Computed values

At the PBEsol level, the Ti2CrZn (110) surface in P4/mmm (10.8 Å film) shows a density of states N(E) averaged over approximately EF ± 0.2 eV of 1.254 states/eV per atom.